DFT results

## manganochromite (MnCr2O4)
r2SCAN+U+rVV10 results
modulus of rigidity (G): 70 GPa
E: 186 GPa